First-principles data

SrHBr (P4/nmm) was studied in DFT (r2SCAN), where its mean energy of the longitudinal polar phonons equals 39 meV.